Calculated properties

When Y4TeSe3 in #194 is calculated with r2SCAN, the relative mass increase Δm/m_0 for the first Mg uptake step is 5.0 %.
We ran r2SCAN+rVV10 on the face-centered cubic aluminum (111)/D0a Cu3Al (001) interface, fit 3 and found that its separation work is 2.45 J m⁻², its minimum atom–atom distance between film and substrate is 2.39 angstrom and its contact potential V_c is -0.794 eV.
When the rhombohedral alumina (0001)/cubic sodium selenide (111) heterojunction is calculated with r2SCAN+rVV10 with HSE06 band edges, the valence band offset E_v(Al2O3) − E_v(Na2Se) is -0.655 eV and the conduction band offset E_c(Al2O3) − E_c(Na2Se) is 4.59 eV.
When Im-3m Mo(110) on P63/mmc Hf(10-10), fit 4 is calculated with r2SCAN+rVV10, the separation work is 4.77 J m⁻², the minimum atom–atom distance between film and substrate is 2.68 angstrom and the contact potential V_c is 0.869 eV.
We ran r2SCAN+rVV10 on the titanium dioxide (110) (P42/mnm)/tetragonal copper indium diselenide (101) interface and found that its separation work is 0.679 J m⁻², its minimum atom–atom distance between film and substrate is 2.19 angstrom and its interface dipole potential is -0.0243 eV.
When the cubic Nb3Al2C (100)/rhombohedral aluminum fluoride (01-12) interface is calculated with r2SCAN+rVV10 (remark: this method failed a lab check: work of separation), the separation work is 1.09 J m⁻².
When ZnTe in F-43m is calculated with HSE06, the hole Fermi surface complexity factor (HSE06) is 2.0, the smallest principal hole effective mass (HSE06) is 0.46 m₀, the maximum effective mass of holes over all directions with the HSE06 hybrid functional is 0.46 m₀, the HSE06 minimum direct VB1–VB2 splitting near the VBM is 0.00 eV, the assured p-type complexity factor at the HSE06 level is 2.0 and the assured HSE06 hole DOS effective mass is 0.73 m₀.
We ran r2SCAN+rVV10 on the hexagonal cadmium selenide (10-10)/cubic rubidium hexachlorotellurate (111) interface and found that its separation work is 0.226 J m⁻², its minimum atom–atom distance between film and substrate is 2.85 angstrom and its interface dipole potential is 0.987 eV.
When the D019 trititanium aluminide (10-10)/monoclinic alumina (100) interface is calculated with r2SCAN+rVV10 (remark: this method failed a lab check: work of separation), the separation work is 1.42 J m⁻².
We ran r2SCAN+rVV10 on I-42m NiSi3P4(102) on R-3c Al2O3(01-12) and found that its separation work is 0.676 J m⁻², its minimum atom–atom distance between film and substrate is 1.64 angstrom and its interface dipole potential is 1.65 eV.
When a bilayer with molybdenum diselenide on top of WTeSe is calculated with r2SCAN+rVV10, the E_b is 17.4 meV/Å^2, the vdW gap width is 3.52 angstrom and the interface dipole energy is 0.0116 eV.
We ran r2SCAN+rVV10 with HSE06 band edges on the B3 aluminum antimonide (110)/monoclinic hafnium triselenide (001) heterojunction and found that its valence band offset E_v(AlSb) − E_v(HfSe3) is 0.313 eV and its conduction band offset E_c(AlSb) − E_c(HfSe3) is 1.04 eV.
We ran r2SCAN+rVV10 with HSE06 band edges on the rhombohedral lithium cobalt oxide (0001)/tetragonal copper aluminum diselenide (103) heterojunction and found that its valence band offset E_v(LiCoO2) − E_v(CuAlSe2) is -0.0146 eV and its conduction band offset E_c(LiCoO2) − E_c(CuAlSe2) is 1.93 eV.
We ran r2SCAN+rVV10 with HSE06 band edges on tetragonal thallium indium ditelluride (100) contacted by hexagonal aluminum diboride (10-11) (remark: this method failed a lab check: a barrier's change between two metals on one substrate) and found that its n-type Schottky barrier is 0.0293 eV and its p-type Schottky barrier is 0.883 eV.
We ran r2SCAN+rVV10 with HSE06 band edges on rhombohedral boron subphosphide (10-11) contacted by rock-salt niobium nitride (100) (remark: this method failed a lab check: a barrier's change between two metals on one substrate) and found that its n-type Schottky barrier is 1.49 eV and its p-type Schottky barrier is 1.72 eV.
When the tellurium dioxide (100)–copper (001) interface is calculated with r2SCAN+rVV10 with HSE06 band edges, the n-type Schottky barrier is 1.75 eV.